First-principles data

When Ga-doped zinc-blende Al$_{0.83}$Sc$_{0.17}$N (33.3% of cations replaced) (stress-free, one quasi-random Al24Ga16Sc8N48 cell) is calculated with LDA, the a-axis lattice parameter is 4.457 angstrom. We ran HSE06 on η2-CuAl (r2SCAN structure, axes b < c < a) and found that its average carrier speed at the Fermi level is 13.4 ×10⁵ m/s. When a C vacancy defect neighboring Ti substituting for Si (VC–TiSi) in 4H-SiC (on the hexagonal site of C and the quasi-cubic site of Si, net spin 0 μB at charge 0 and 1 μB at charge -1) is calculated with HISS (remark: the spin is unsure; a lower electronic state was found; such values missed their lab check), the Franck–Condon relaxation energy in charge state 0 after a vertical transition from charge state -1 is 0.52 eV, the mean number of phonons emitted (Huang–Rhys factor) on relaxing in charge state 0 from the charge -1 geometry is 10, the 1D effective phonon energy ħΩ, charge 0, 0/-1 CCD is 45 meV, the Franck–Condon relaxation energy in charge state -1 after a vertical transition from charge state 0 is 0.52 eV, the mean number of phonons emitted (Huang–Rhys factor) on relaxing in charge state -1 from the charge 0 geometry is 9.9 and the 1D effective phonon energy ħΩ, charge -1, 0/-1 CCD is 47 meV. We ran optB88-vdW//r²SCAN+rVV10 on the reaction N-H* + CoCp2 → N-Co(C5H5)* + CpH (CoCp2 = bis(cyclopentadienyl)cobalt) on amorphous Si$_{3}$N$_{4}$ with 4.3 NH$_{2}$ and 4.3 NH per 100 Å² of surface (1.16 nm² cell) (remark: not checked against measurements; its edge-sharing tetrahedra may be unusually reactive; one patch of a glass that a learned potential made; the slab has a lower form) and found that its final-state energy with products adsorbed, relative to reactants at infinite separation is -0.42 eV and its reaction energy between isolated reactants and isolated products, surface annealed is 1.32 eV. When an F atom (in FXe; bonded to Xe) of reacted XeF2 (split into FHOXe (with OH from the slab, with no bond to the surface) and F (on Si)) on α-cristobalite SiO2(101) with 4.9 single silanols per nm² (coverage 0.61 per nm²) is calculated with r²SCAN+rVV10 (remark: other products may be lower), the length of the F–Xe bond is 2.02 angstrom and the vertical distance above the highest heavy atom of the adsorbate-free surface is 4.2 angstrom. We ran r²SCAN+rVV10 on O$_{3}$ adsorbed on Cl-terminated Ge(100)-(2×1) with one Cl per dimer atom (coverage 0.78 per nm², intact) (remark: distant slab atoms move, so it may depend on the cell's size; at best metastable, as a reacted form is lower in r2SCAN+rVV10; a bond of the surface opens) and found that its shortest interfacial O-Ge bond, adsorbate O to substrate Ge is 1.85 angstrom and its largest O-O bond length change, adsorbed minus free molecule is 0.208 angstrom. We ran r²SCAN+rVV10 on bis(ethylcyclopentadienyl)ruthenium adsorbed on a full inhibitor layer of methanethiol (bound by MeSH → CH3S* + ½ H2; 6.3 per nm²) on bare ruthenium(0001) (1.57 nm² cell) and found that its shortest distance from the molecule's H to an inhibitor's S is 2.71 angstrom, its precursor Ru height above the top non-hydrogen atom of the undisturbed layer is 3.2 angstrom and its Q$_{Bader}$(adsorbate) is 0.01 e. When an ordered monolayer of the thiol C11H24OS (R-SH → RS* + ½ H2, R = 11-hydroxyundecyl) on bare Cu(100) (5.26 molecules per nm², 2 per cell) is calculated with BEEF-vdW on rev-vdW-DF2 geometries (remark: not checked against measurements; without the metal adatoms that real thiolates bind), the SAM formation energy per molecule vs the unfunctionalized surface and gas-phase precursor (negative if exothermic) is -1.71 eV. We ran LDA on tin-doped HfO$_{2}$ in the polar Pca2_1 phase, Sn on 3.12% of cation sites (stress-free, one quasi-random Hf31SnO64 cell, single domain, axis 1 the long one and 3 along the polarization as counted from fluorite) (remark: not checked against measurements) and found that its C44 is 96 GPa, its C55 is 100 GPa and its C66 is 143 GPa. We ran r²SCAN+rVV10 on fluorinated bixbyite In$_{2}$O$_{3}$(111) with 3.4 bridging F per nm², after 0.6 O per nm² were each swapped for 2 F (1.78 nm² cell) (remark: from a provisional projection) and found that its mean F-In ICOHP for added F bonded to 3 In is -2.06 eV and its ICOBI_avg (F–In) for added F with 3 F–In bonds is 0.22. We ran PBE0-D3(BJ)//ωB97X-D3(BJ) on the gas-phase dissociative ionization e⁻ + MoO2Me → MoO2⁺ + CH3 + 2 e⁻ (remark: not checked against measurements) and found that its thermodynamic threshold (T = 0 K) is 11.65 eV. We ran ωB97X-D3(BJ) on gaseous InH(NH3)⁺ (doublet, cation of: amminehydridoindium) and found that its zero-point energy is 1.163 eV, its lowest harmonic vibrational wavenumber is 30 cm-1 and its highest harmonic vibrational frequency is 3575 cm-1. We ran r²SCAN+rVV10 on single Li adatom on a free-standing pristine 1H-MoSe$_{2}$ monolayer (at the transition state for passing through) and found that its energy required to deform the sheet is 2.10 eV. When the aqueous cleavage of the Si-Ge bond of SiH3-GeH3 (a cluster model of SiGe) by F⁻ (3 further explicit waters, etchant at 1 mol/L, associative path) is calculated with LC-ωPBE-D3(BJ)/SMD//B3LYP-D4 (remark: this method missed its lab check), the relative Gibbs energy of the pre-reactive complex (25 °C, separated reactants as zero) is 36.1 kJ mol⁻¹, the Gibbs free energy of the first transition state (Si-F bond formation) relative to the separated reactants at 25 °C is 62.9 kJ mol⁻¹, the free energy of intermediate 1 (adduct) at 25 °C with respect to the separated reactants is 57.1 kJ mol⁻¹, the second-intermediate free energy referenced to the free reactants (bond broken, entering group bonded to the centre, 25 °C) is 87.6 kJ mol⁻¹, the Gibbs energy at 25 °C of the third reaction intermediate (bond broken, new group bonded to the center) minus that of the separated reactants is 84.0 kJ mol⁻¹ and the G(TS4) − G(separated reactants) for H transfer at 25 °C is 88.9 kJ mol⁻¹. We ran optB88-vdW//r²SCAN+rVV10 on MoF6 adsorbed on a full inhibitor layer of 3-hexyne (bound by hexyne → C6H9* + ½ H2; 3.4 per nm²), less one molecule per cell, on bare W(110) (1.48 nm² cell) (remark: not checked against measurements) and found that its adsorption energy for molecular (undissociated) adsorption, negative if favorable is -2.95 eV. We ran HSE06 on r²SCAN+rVV10 geometries on Pca2₁ Hf$_{0.5}$Zr$_{0.5}$O$_{2}$ with 3.12% Co on cation sites, compensated by vacancies on 1.56% of O sites (stress-free, one quasi-random Zr16Hf15CoO63 cell, lowest unconstrained path found for polarization reversal in 32 formula units) (remark: not checked against measurements) and found that its polarization reversal barrier is 43.2 meV per formula unit.